At the RPBE//rev-vdW-DF2 level, the surface reaction SiH3SiH2SiH2* → SiH2SiH2* + SiH3* on the Si termination of HfSi(210) indexed with b < c < a (remark: an adsorbate has partly split; no saddle was found on the path) shows an activation energy along the proposed path, from the adsorbed reactant of 0.47 eV.
According to DFT-HSE06, diffusion of the pair of substitutional As and a vacancy on Si sites along the Σ5 (001) twist grain boundary in diamond-cubic Si (charge 0) (remark: not checked against measurements) has a barrier height for diffusive migration along [-130] of 2.72 eV.
At the DFT-r2SCAN level, a Ga atom (bonded to 4 O; to 5 O without the defect; 2.17 Å from the defect) at an O vacancy (charge 0; the missing O was bonded to 3 Ga; nearest metals Ga at 1.7 Å, Ga at 2.2 Å, Ga at 2.2 Å, Ga at 3.4 Å and Ga at 3.5 Å) in amorphous ternary oxide containing indium and gallium in a mole ratio of 1 to 5 (remark: not checked against measurements; a learned potential made the glass; includes a lasting rearrangement of the glass; with the core hole its sign may differ) shows an initial-state Ga 1s core-level shift (CLS) from the mean Ga binding energy in the defect-free film of 0.24 eV and a Ga 1s binding energy shift without final-state effects, relative to the same atom in the absence of the defect of 0.38 eV.
At the DFT-PBEsol level, the band of the Si-O stretch of O bonded to Hf and Si (mixed with the Hf-O stretch of O bonded to Hf and Si; one mode per cell) at the reacting site after the step O-HfCl(OH)2* + H2O → O-Hf(OH)3* + HCl (earlier: HfCl4 binds at O-H and loses Cl as HCl, then H2O replaces the grafted group's Cl with OH, releasing HCl (twice)) on OH-terminated α-cristobalite SiO2(101) with 4.9 single Si-OH groups per nm² (1.6 nm² cell) (remark: such values missed their lab check in r2SCAN+rVV10; the product may have lower forms) shows a vibrational frequency in the harmonic approximation of 1025 1/cm.
According to rev-vdW-DF2, Mo(C6H6)2(g) + 12 HCOOH(g) → Mo(s) + 24 CO(g) + 18 H2(g) (remark: this method missed its lab check, putting depositions too far uphill) has an electronic energy change of the reaction, ΔE of 28.23 eV, a ΔrG at 200 °C, pi = 1 bar for every gas of 3.97 eV, a ΔrG at 300 °C, pi = 1 bar for every gas of -0.10 eV and a ΔrG at 400 °C, pi = 1 bar for every gas of -4.19 eV.
According to harmonic transition-state theory on r²SCAN+rVV10//rev-vdW-DF2, Al(CH3CH(CH2)CH3)(Cp)* → Al(Cp)* + CH3CH(CH2)CH3* at the Al-terminated Al3Ti(110) surface (remark: the same calculation in rev-vdW-DF2 missed its lab check on barriers; no saddle, as the path falls straight to the products) has a log10 of the forward rate coefficient in s⁻¹ at 200 °C of 10.5, a log10 of the forward rate coefficient in s⁻¹ at 300 °C of 10.9, a log10 of the forward rate coefficient in s⁻¹ at 400 °C of 11.1 and a common logarithm of the rate constant of the back reaction in s⁻¹ per site, at 300 °C and unit coverages of 10.0.
According to DD-RSH-CAM, a W dopant on a Ga site in ordered Ga0.5Al0.5Sb (space group P-4m2) (an ordered alloy) has a full width at half maximum of the emission band at 300 K for hole capture at charge 0 of 0.21 eV.
At the r²SCAN+rVV10//rev-vdW-DF2 level, the reaction Me-amd* → CH3NC(CH3)NCH2* + H* on Sc/Si-terminated ScSi(010) (axes c < a < b) (Me-amd: N,N'-dimethylacetamidinate) (remark: the same calculation in rev-vdW-DF2 missed its lab check) shows an energy barrier for the surface reaction from the adsorbed initial state of 1.54 eV.
At the DFT-r2SCAN level, a Ga-site vacancy with 3 H atoms added, near the interface of Al2O3 on (0001) GaN (0.8 Å into the GaN from interface 1, the Ga face, (0001), of GaN against Al2O3) (remark: one site in one model; a metastable level in HSE06; the defect moves or rebonds away from this site; includes a wider rearrangement of the stack; the same calculation in HSE06 missed its lab check) shows a +3/+2 trap level above the GaN valence band edge of 0.94 eV.
At the r²SCAN+rVV10 level, a wurtzite-type Al0.75Y0.25N(0001) capacitor with Hf-terminated HfN(111) electrodes at zero bias (8 cation planes thick, ordered alloy with zigzag chains of the rarer cation, rock-salt HfN strained to fit the film, abrupt single-domain model) (remark: not checked against measurements) shows a normal component of the zero-field polarization for the geometry of the film's central layers, measured from the centrosymmetric layered hexagonal structure of 116.1 μC/cm2, an electric displacement field at the center of the film of 117.5 μC/cm2, an out-of-plane strain at the film center relative to bulk with the same in-plane lattice parameters of 0.0 % and a mean bulk cation–anion polar displacement along the out-of-plane direction of 0.57 Å.
According to rev-vdW-DF2 on r²SCAN+rVV10 geometries, one He atom in Y2Si2O7 glass (at one cell's bottleneck, in a ring of 3 Y, 3 Si and 6 O atoms, centred 1.92 Å from the nearest atom of the undisturbed glass, closest contact He to O 2.19 Å) (remark: not checked against measurements; a learned potential made the glass) has a percolation barrier for permeation through the glass, measured from the free gas of 0.88 eV and a bottleneck energy of the easiest diffusion path through the glass, relative to the most stable site of 0.81 eV.
According to ωB97X-D3(BJ), the formation of SiHCl2 and GeH3Cl from SiHCl3 and GeH3 via gas-phase abstraction has an entropy of activation at 298 K with respect to the free reactants (doublet channel, 1 bar standard state) of -116.2 J/(mol K) and a ZPE contribution to ΔH‡ relative to the separated reactants on the doublet surface of 1.4 kJ mol⁻¹.